Computed values

Calculations on Ga$_8$TlLi$_7$Te$_{16}$ in P-4 with r2SCAN yield a net spin moment of 0.00 μB per atom.